DFT results

With DFT (PBEsol), we obtain for a neutral F vacancy (next to 2 Li and 1 Mn) in Li2MnF5 [C2/c] (32-atom cell, from the pure elements) a ΔE_f of 4.08 eV.